Formula; Symmetry; Theory; Real part of the dielectric function at 633 nm; ε″(633 nm)
tetragonal Y₂Ni₄CuSb₃; No. 115; r2SCAN meta-GGA; 0.10; 12
trigonal Sr₃Mg₂Au₄Ga₂; No. 164; r2SCAN meta-GGA; -10; 16